DFT results

## LaCuSb2 in P4/nmm
r²SCAN results
theoretical density: 7.36 g/cc
cohesion energy: 4.05 eV atom⁻¹
N(EF): 0.32 per eV per atom

## cubic perovskite RbCaF3
r²SCAN results
theoretical density: 3.44 g/cc
signed distance to the hull of all other phases (positive above): -8 meV per atom
cohesion energy: 4.81 eV atom⁻¹
observed: density = 3.429 g/cm³ (cubic perovskite, 298 K, X-ray density)

## TlAl4As3S2 in P-4m2
r²SCAN+rVV10 results
theoretical density: 4.35 g/cc
cohesion energy: 3.99 eV atom⁻¹

## C14 Laves phase BaMg2
r²SCAN results
theoretical density: 3.03 g/cc
signed distance to the hull of all other phases (positive above): -25 meV per atom
cohesion energy: 1.92 eV atom⁻¹
N(EF): 0.82 per eV per atom

## SmIrSi in I41md
r²SCAN results
theoretical density: 10.02 g/cc
signed distance to the hull of all other phases (positive above): 21 meV per atom
N(EF): 0.38 per eV per atom

## Mg2MnSbO6 in P1
r²SCAN+U results
theoretical density: 4.97 g/cc
signed distance to the hull of all other phases (positive above): 16 meV per atom

## VOsB4 in P63/mmc
r²SCAN results
theoretical density: 9.17 g/cc
signed distance to the hull of all other phases (positive above): 286 meV per atom
cohesion energy: 6.48 eV atom⁻¹
N(EF): 0.41 per eV per atom

## α-ThSi2
r²SCAN results
theoretical density: 7.77 g/cc
signed distance to the hull of all other phases (positive above): 14 meV per atom
cohesion energy: 5.71 eV atom⁻¹
N(EF): 0.68 per eV per atom
observed: density = 7.79 g/cm³ (tetragonal)

## Ba3Sc4O9 in R-3m
r²SCAN results
theoretical density: 5.31 g/cc
signed distance to the hull of all other phases (positive above): -14 meV per atom

## C54 TiSi2
r²SCAN results
theoretical density: 4.12 g/cc
signed distance to the hull of all other phases (positive above): 23 meV per atom
cohesion energy: 5.20 eV atom⁻¹
N(EF): 0.35 per eV per atom
observed: density = 3.9 g/cm³ (orthorhombic)

## Y3Ni7B2 in R-3m
r²SCAN results
theoretical density: 7.37 g/cc
signed distance to the hull of all other phases (positive above): 9 meV per atom
cohesion energy: 5.24 eV atom⁻¹
N(EF): 0.59 per eV per atom

## ScCoGa5 in P4/mmm
r²SCAN results
theoretical density: 6.81 g/cc
signed distance to the hull of all other phases (positive above): -22 meV per atom
cohesion energy: 3.71 eV atom⁻¹
N(EF): 0.29 per eV per atom

## MnICl in Pmmn
r²SCAN+rVV10 results
theoretical density: 3.37 g/cc
signed distance to the hull of all other phases (positive above): 268 meV per atom
cohesion energy: 3.05 eV atom⁻¹

## tetragonal ZrOS in P4/nmm
r²SCAN+D4 results
theoretical density: 5.63 g/cc
signed distance to the hull of all other phases (positive above): 20 meV per atom
observed: ZrOS (phase not stated): density = 4.87 g/cm³

## Pd9B in P-31m
GGA-PBEsol results
theoretical density: 11.53 g/cc
N(EF): 1.36 per eV per atom

## CsCaAl4Ge4 in P4/mmm
GGA-PBE results
theoretical density: 3.90 g/cc
signed distance to the hull of all other phases (positive above): 11 meV per atom
cohesion energy: 3.37 eV atom⁻¹
N(EF): 0.23 per eV per atom

## HgSn7F32 in P4/mmm
optB86b-vdW results
theoretical density: 5.02 g/cc
signed distance to the hull of all other phases (positive above): 23 meV per atom

## NaLuO2 in P63mc
r²SCAN results
theoretical density: 7.17 g/cc
signed distance to the hull of all other phases (positive above): 58 meV per atom
cohesion energy: 5.78 eV atom⁻¹

## Nd2NiGe3 in Pmm2
r²SCAN results
theoretical density: 7.39 g/cc
signed distance to the hull of all other phases (positive above): 42 meV per atom
N(EF): 0.49 per eV per atom

## LuAlO3 in R3c
r²SCAN+rVV10 results
theoretical density: 8.39 g/cc
signed distance to the hull of all other phases (positive above): 51 meV per atom
cohesion energy: 6.98 eV atom⁻¹
observed: LuAlO3 (perovskite, Pnma): density = 8.34 g/cm³ (single crystal)

## KLa5H5S4 in R3m
r²SCAN results
theoretical density: 4.60 g/cc
cohesion energy: 4.48 eV atom⁻¹
N(EF): 0.145 per eV per atom

## trigonal LaF3
r²SCAN results
theoretical density: 5.90 g/cc
observed: density = 5.9 g/cm³ (293 K)

## KLiO2 in Cmme
r²SCAN+rVV10 results
theoretical density: 2.65 g/cc
signed distance to the hull of all other phases (positive above): 38 meV per atom
cohesion energy: 3.45 eV atom⁻¹

## NdTmSiO5 in P21/c
r²SCAN results
theoretical density: 6.77 g/cc
signed distance to the hull of all other phases (positive above): 2 meV per atom